Simulation summary

Calculations on trigonal PbCrAsO₆ (P312) with r²SCAN+U yield a mean atoms-in-molecules (AIM) charge on Pb of 1.61 e, a mean atoms-in-molecules (AIM) charge on Cr of 2.17 e, a mean atoms-in-molecules (AIM) charge on As of 2.86 e and a mean atoms-in-molecules (AIM) charge on O of -1.11 e. Calculations on Sc3Mg3CuGe2 (P-62m) with r²SCAN yield a mean atoms-in-molecules (AIM) charge on Sc of 1.47 e, a mean atoms-in-molecules (AIM) charge on Mg of 1.46 e, a mean atoms-in-molecules (AIM) charge on Cu of -3.49 e and a mean atoms-in-molecules (AIM) charge on Ge of -2.65 e.